First-principles data

We ran LDA on AgCd2GaSe2S2 (#42) and found that its elastic Debye temperature is 218.7 K. We ran PBEsol on YZrIn (#107) and found that its elastic Debye temperature is 264.2 K. When ordered Cd0.875Hg0.125Te (#156) is calculated with PBEsol, the elastic Debye temperature is 154.6 K. We ran HSE06 on TiNb2CN2 (P3m1) and found that its elastic Debye temperature is 734.3 K.